DFT results

Formula	Symmetry	Functional	E_form [eV per atom]
GaYN2	P3m1	PET-OMAD-S (machine-learned potential)	-0.94